crystal & symmetry & method & remark & energy of formation [eV/atom] & expt. \\
\hline
Sr2Sb3AsP2 & P1 & HSE & - & -0.54 & - \\
Zr2Si & I4/mmm & HSE & doubtful: it includes the strain energy of another functional's geometry & -0.75 & Zr2Si (CuAl2 type, I4/mcm): formation enthalpy -50 kcal/mol (298 K) \\
GaAlNb4 & Cmmm & r²SCAN & - & -0.22 & - \\
PbRe3 & P4mm & MACE-MPA-0 (machine-learned potential) & - & 1.06 & - \\
AuAsSe4 & C2/c & SevenNet-l3i5 (machine-learned potential) & doubtful: it relaxed to a cell whose proportions differ from the given one's by over 8% & -0.01 & - \\
SrP2PtO6 & R-3m & GGA-PBEsol & - & -1.78 & - \\
magnesium hexafluorostannate & P312 & RPA@r²SCAN & - & -3.08 & - \\
YbRuS3 & Pnma & r²SCAN & doubtful & -1.20 & - \\
CuIr2Hf & P4/mmm & PET-MAD-S 1.6 (machine-learned potential) & - & -0.61 & - \\
MgSc5Mn3Ni3 & Imm2 & PET-OMat-S (machine-learned potential) & - & -0.10 & - \\
AlLiPdSc & I-4m2 & HSE & - & -0.75 & - \\
hafnium(IV) sulfide & Pca21 & GGA-PBEsol & - & -1.51 & - \\
Ir6CrTa & P4/mmm & r²SCAN & - & -0.46 & - \\
AsAl3N2P2 & P3m1 & DFT-LDA & doubtful: it includes the strain energy of another functional's geometry & -0.55 & - \\
Pt2Se3 & R-3m & r²SCAN+rVV10 & - & -0.41 & - \\
B5AlN4P2 & R3 & MACE-MPA-0 (machine-learned potential) & - & -0.52 & - \\